Computed values

Crystal, Symmetry, System, Method, Result
VTa5CN5, No. 156, "Sn incorporated on the vanadium sublattice, 1 in 4", PBEsol+DMFT, largest long-lived d-shell local moment in the paramagnetic state 0.317 Bohr magnetons; largest instantaneous d-electron local moment 1.743 Bohr magnetons
SnFeNbLi, No. 216, "(110) face, 6.5 Å film", PBEsol+DMFT, largest long-lived d-shell local moment in the paramagnetic state 1.526 Bohr magnetons; largest instantaneous d-electron local moment 2.172 Bohr magnetons; quasiparticle mass renormalisation 2.523